DFT results

PBE0-D3(BJ)//ωB97X-D3(BJ) run on the gas-phase ion-pair formation e⁻ + BMe2(NHtBu) → BMe2⁻ + NHtBu⁺ (rearranged) + e⁻ (remark: not checked against measurements) finished: 0 K thermochemical limit for the reaction = 10.39 eV
PBE0-D3(BJ)//ωB97X-D3(BJ) run on the gas-phase dissociation Mg(iPr-amd) → Mg + iPr-amd, iPr-amd: N,N'-diisopropylacetamidinato (remark: not checked against measurements) finished: bond cleavage energy at 0 K = 2.53 eV
DFT (r2SCAN) run on amorphous In-Ga oxide (In:Ga = 3:1), O atom (bonded to 3 In; to 4 In without the defect; 3.11 Å from the defect) at an O vacancy holding one H (charge -1; as H on metal; the missing O was bonded to 3 In and 1 Ga; nearest metals In at 2.1 Å, Ga at 2.2 Å, In at 2.5 Å, In at 2.7 Å and In at 3.7 Å) (remark: such values missed their lab check; a learned potential made the glass; it may ionize in a larger cell; metals trap two of the electrons, and in HSE06 such forms are almost never as stable as charge +1) finished: electric quadrupole coupling constant C_Q of the O-17 nucleus = 4.35 MHz, η_Q = 0.78
DFT (r2SCAN) run on TiN (space group Fm-3m), free-standing 0.57 nm diameter [110] nanowire, 8 atoms per repeat, as Ti4N4, 300 K, current along the wire (remark: not checked against measurements; magnetic here, unlike the bulk, perhaps spuriously) finished: ballistic conductance = 1.92 G₀, conductance per unit cross-section in the ballistic limit = 0.585 ×10¹⁵ S/m², ballistic G/A as a fraction of the bulk value = 0.466, conductivity relative to bulk at the same constant relaxation time = 0.187, percentage of ballistic conductance from the spin channel that dominates transport = 50 %
r²SCAN+rVV10 run on antipolar orthorhombic (Pbca) Hf0.5Zr0.5O2 with Al on 18.8% of the cation sites and compensating vacancies on 4.69% of the O sites, stress-free, one quasi-random Hf13Zr13Al6O61 cell finished: volume per cation = 32.24 Å3
DFT (r2SCAN) run on a-InGaZnO (In:Ga:Zn = 1:3:2), Ga atom (bonded to 4 O; 3.66 Å from the defect) at an O vacancy (charge +2; the missing O was bonded to 1 In, 1 Ga and 2 Zn; nearest metals In at 2.4 Å, Zn at 2.5 Å, Zn at 2.8 Å, Ga at 3.0 Å and Ga at 3.3 Å) (remark: such values missed their lab check; a learned potential made the glass) finished: ⁷¹Ga C_Q = 18.7 MHz, η_Q = 0.87
RPBE + defect scattering theory run on LuSi (space group Cmcm, No. 63), Cl substituting for Si in an off-center position (remark: not checked against measurements) finished: average residual resistivity per at.% over crystal directions, dilute limit = 31.7 μΩ cm per at.%
r²SCAN + T-matrix and Boltzmann transport run on 4H-SiC, substitutional Er on the C site, polytype 4H, C k-site, charge state +2, 1 unpaired e⁻, Er relaxed off-site, carrier scattering excluded, direction-averaged (remark: this method missed its lab check on dopants that give free carriers; the defect's scattering is probably a little low; leaves out scattering by the defect's spin or reorientation) finished: defect concentration n_d that lowers κ_L by 10% at 300 K = 6.9e+17 per cm³, defect concentration n_d that lowers κ_L by 50% at 300 K = 1.4e+19 per cm³